Crystal; Symmetry; Theory; Result
Ra₂LaBiO₆; No. 87; DFT-HSE06; "computed minimum direct band gap 3.92 eV; ρ 8.55 g/cm^3"
NaIn2Cl3; I4/mmm; r²SCAN+rVV10; average volume per atom 28.2 A^3/atom
Ra2LaOsO6; Pc; DFT-r2SCAN; average volume per atom 17.0 A^3/atom
VBr2Cl; Fddd; r²SCAN+U+rVV10; "largest local moment 1.81 Bohr magnetons; saturation magnetic polarisation Js 0.00 T; magnetic energy difference ΔE = E_other − EFM (lowest-energy other order) -2 meV per magnetic atom"
Nd₃Se₄; No. 220; r²SCAN+rVV10; "ρ 7.07 g/cm^3; E_hull (compound itself excluded from the hull) 27 meV atom⁻¹; Fermi-level density of states 0.70 per eV per atom"
Sr₄MnTe₅; No. 166; DFT-r2SCAN; "largest local moment 4.59 Bohr magnetons; saturation magnetic polarisation Js 0.00 T; magnetic energy difference ΔE = E_other − EFM (lowest-energy other order) -14 meV per magnetic atom"
GdPdIn; No. 189; DFT-r2SCAN; magnetic moment per atom 2.50 μB/atom
RbBiO₃; No. 221; DFT-r2SCAN; formation energy from the elements -1.18 eV atom⁻¹
MgPtSi; Pnma; DFT-r2SCAN; "ρ 8.56 g/cm^3; E_hull (compound itself excluded from the hull) 2 meV atom⁻¹; E_coh 4.79 eV atom⁻¹; Fermi-level density of states 0.27 per eV per atom"
LaRhTl₅; No. 123; DFT-r2SCAN; "shear modulus 27.9 GPa; E-modulus 73 GPa"
NiPtF₆; No. 43; DFT-PBE; computed minimum direct band gap 1.56 eV
LiBeBN₂; No. 66; r²SCANh; formation energy from the elements -1.09 eV atom⁻¹